Computed values

Calculations on Na<sub>2</sub>PbAt<sub>4</sub> (#65) with r2SCAN + SOC yield an energy separation of the spin-split valence bands of 0.00 meV, a valence-band spin-splitting strength α<sub>v</sub> of 0.00 eV Å, a CB spin splitting of 0.00 meV and a spin-splitting strength α in the conduction band of 0.00 eV Å.

Calculations on K<sub>2</sub>MoO<sub>2</sub>(P<sub>2</sub>O<sub>7</sub>) (#15) with r2SCAN + SOC yield an energy separation of the spin-split valence bands of 0.00 meV, a valence-band spin-splitting strength α<sub>v</sub> of 0.00 eV Å, a CB spin splitting of 0.00 meV and a spin-splitting strength α in the conduction band of 0.00 eV Å.

Calculations on C<sub>5</sub>H<sub>3</sub>BrOS (#14) with r2SCAN + SOC yield an energy separation of the spin-split valence bands of 0.00 meV, a valence-band spin-splitting strength α<sub>v</sub> of 0.00 eV Å, a CB spin splitting of 0.00 meV and a spin-splitting strength α in the conduction band of 0.00 eV Å.

With r2SCAN + SOC, we obtain for BaTh2S5 (P21/c) an energy separation of the spin-split valence bands of 0.00 meV, a valence-band spin-splitting strength α<sub>v</sub> of 0.00 eV Å, a CB spin splitting of 0.00 meV and a spin-splitting strength α in the conduction band of 0.00 eV Å.

With r2SCAN + SOC, we obtain for Ca<sub>2</sub>GaGeN (#11) an energy separation of the spin-split valence bands of 0.00 meV, a valence-band spin-splitting strength α<sub>v</sub> of 0.00 eV Å, a CB spin splitting of 0.00 meV and a spin-splitting strength α in the conduction band of 0.00 eV Å.

Calculations on Sr<sub>3</sub>TeO<sub>4</sub>I<sub>2</sub> (#38) with r2SCAN + SOC yield an energy separation of the spin-split valence bands of 36 meV, a CB spin splitting of 8 meV and a spin-splitting strength α in the conduction band of 0.18 eV Å.

With r2SCAN + SOC, we obtain for Cd<sub>2</sub>P<sub>2</sub>Se<sub>6</sub> (#12) an energy separation of the spin-split valence bands of 0.00 meV, a valence-band spin-splitting strength α<sub>v</sub> of 0.00 eV Å, a CB spin splitting of 0.00 meV and a spin-splitting strength α in the conduction band of 0.00 eV Å.

Calculations on Ca3CeTh2P6 (C2/m) with r2SCAN + SOC yield an energy separation of the spin-split valence bands of 0.00 meV, a valence-band spin-splitting strength α<sub>v</sub> of 0.00 eV Å, a CB spin splitting of 0.00 meV and a spin-splitting strength α in the conduction band of 0.00 eV Å.

With r2SCAN + SOC, we obtain for MgS (R3m) an energy separation of the spin-split valence bands of 0.00 meV and a CB spin splitting of 0.00 meV.

Calculations on IrAsS4 (C2/m) with r2SCAN + SOC yield an energy separation of the spin-split valence bands of 0.00 meV, a valence-band spin-splitting strength α<sub>v</sub> of 0.00 eV Å, a CB spin splitting of 0.00 meV and a spin-splitting strength α in the conduction band of 0.00 eV Å.

Calculations on Cs<sub>3</sub>MgBr<sub>5</sub> (#140) with r2SCAN + SOC yield an energy separation of the spin-split valence bands of 0.00 meV, a valence-band spin-splitting strength α<sub>v</sub> of 0.00 eV Å, a CB spin splitting of 0.00 meV and a spin-splitting strength α in the conduction band of 0.00 eV Å.

Calculations on InSb3(PO4)6 (Pc) with r2SCAN + SOC yield an energy separation of the spin-split valence bands of 1 meV and a CB spin splitting of 0.00 meV.